Simulation summary

compound, space group, system, functional, result
Ra2DyBiO6 (radium dysprosium bismuth oxide), No. 225, "temperature: 300, mass of: Ra, mass: 137.0", "Boltzmann equation in r²SCAN, with Ra's mass set to 137", "directionally averaged κ_L at 300 K from the r2SCAN phonon BTE with one element's mass altered 4.56 W/m·K; maximum directional κ_L at 300 K from the r2SCAN phonon Boltzmann transport equation with one element's mass modified 4.56 W/m·K; lowest directional κ_L at 300 K (r2SCAN, phonon BTE, mass of one element altered) 4.56 W/m·K; κ_L,max/κ_L,min at 300 K (r²SCAN, BTE, mass of one element modified) 1.00; mean phonon thermal conductivity of the isotopically pure crystal at 300 K from the Boltzmann transport equation in r2SCAN, with the mass of one element altered 4.57 W/m·K; mean relative phonon linewidth at 300 K (BTE, r2SCAN, one element's mass changed) 2.4 %"
HgReO4, P-1, -, r2SCAN, theoretical direct gap E_g^dir 2.97 eV
Nb2Pd, P-3m1, -, r2SCAN, rms group velocity of electrons at the Fermi energy 4.26 10⁵ m/s
NaGaS2 (sodium gallium sulfide), No. 15, -, HSE06, theoretical band gap 3.7 eV